Calculated properties

[PET-OMat-S (machine-learned potential)] Pd3Co2 (space group Cmmm): bulk modulus B_0 = 164 GPa